{"compound": "SnGa₂ZnP₄", "space_group": "I4̄2m", "method": "HSE06", "calculated energy band gap [eV]": 2.10}
{"compound": "Sn₆AlBiO₁₆", "space_group": "Cm", "method": "r2SCAN", "mean atomic volume [A^3/atom]": 11.9}
{"compound": "La₃KTe₄", "space_group": "I4/mmm", "method": "r2SCAN+rVV10", "shear modulus μ [GPa]": 25, "Young modulus [GPa]": 65}
{"compound": "Sn₂K₂O₃ (100) surface", "space_group": "P4₂/nnm", "method": "r2SCAN", "surface energy [J m⁻²]": 0.51}
{"compound": "Ta₂Cu₃O₈ (001) surface", "space_group": "P1̄", "method": "r2SCAN+U+rVV10", "surface energy [J m⁻²]": 1.09}
{"compound": "SnIrMg", "space_group": "F4̄3m", "method": "r2SCAN", "incompressibility [GPa]": 115}
{"compound": "Hf3Tl2C2", "space_group": "R-3m", "method": "r2SCAN", "D_calc [g/cm³]": 13.05, "energy relative to competing phases [meV per atom]": 105, "cohesive energy per atom [eV per atom]": 6.14, "density of states at the Fermi level [per eV per atom]": 0.48}
{"compound": "Ba4MnIr4Cu", "space_group": "P2/m", "method": "r2SCAN", "shear modulus μ [GPa]": 14, "Young modulus [GPa]": 37}
{"compound": "Pt2Zn", "space_group": "I4/mmm", "method": "r2SCAN", "shear modulus μ [GPa]": 73, "Young modulus [GPa]": 196}
{"compound": "AlScAg₂Si₄O₁₂", "space_group": "C2", "system": "neutral vacant oxygen site (Va(O))", "method": "HSE06", "vacancy-induced change in total magnetic moment [μB]": 0.00}
{"compound": "Tm", "space_group": "Fm-3m", "system": "(311) surface", "method": "r2SCAN", "surface energy [J m⁻²]": 1.23}
{"compound": "ZrBa₂O₄", "space_group": "Pnma", "method": "r2SCAN+rVV10", "E_form [eV per atom]": -3.24}
{"compound": "LaTlTe₂", "space_group": "R3̄m", "method": "r2SCAN+rVV10", "calculated energy band gap [eV]": 1.20}
{"compound": "LiBiSe2", "space_group": "C2/c", "method": "G0W0 from r2SCAN (with r2SCAN's spin-orbit coupling added)", "calculated G0W0+SOC direct band gap [eV]": 0.92, "smallest vertical gap minus band gap by single-shot GW including spin-orbit effects [eV]": 0.08}
{"compound": "Zr2Fe2GeSi", "space_group": "Pmn21", "method": "r2SCAN", "average formation energy E_f for a vacancy set [eV]": 2.34}
{"compound": "Re₄MoCa₃O₂₀", "space_group": "Cc", "method": "r2SCAN", "incompressibility [GPa]": 39}